Simulation summary

## monoclinic HfO2 (space group P2_1/c, No. 14), iron replacing hafnium (Fe_{Hf}), charge 0, spin 2, about C1 symmetry, nucleus: Fe with 6 O at 1.82 to 2.26 Å, part of the defect and with the most spin
DD-PBE0 on HSE06 geometries results
remark: transition-metal guests' couplings missed their lab check; the ground state is unsure; the orbital term is left out, and may be large
isotropic hyperfine constant a of iron-57: -16.4 MHz
b(⁵⁷Fe) in A∥ = a + 2b: 2.85 MHz